Computed values

1. La1 Sr1, (11-20) film, thickness ~8 Å, Ca replacing the outermost Sr atoms: GGA-PBEsol mean nearest-neighbour distance 3.505 Å, vertical distance between the top and bottom atoms 5.828 Å, nearest-neighbour distance from a substitution site to the rest of the slab 3.844 Å